Simulation summary

Bi2B2O3Te3 in P-1
functional: r2SCAN+rVV10
density: 6.35 g/cm³
cohesive energy: 4.77 eV/atom

La2TlGe2 in P4/mbm
functional: PBE
net moment: 0.00 μB per atom